First-principles data

Calculations on the band of the O-H stretch of weakly hydrogen-bonded OH bonded to Ru and Si (one mode per cell) at the reacting site after the step Ru(chd)(CO)3 → Ru(chd)(CO)2* + CO (chd = 1,3-cyclohexadiene) on hydroxylated (101) face of α-cristobalite SiO2 with 4.9 OH nm⁻² present as single silanols (computational cell 1.6 nm² in area) with r²SCAN+rVV10 (remark: not checked against measurements; the product may have lower forms) yield an integrated IR absorption intensity per cell, polarised along the surface normal of 0.9 km/mol.